Computed values

Si: silicon with 3 C and 2 N added, structure 7a702a | PBEsol | ΔE vs. initial structure -0.74 eV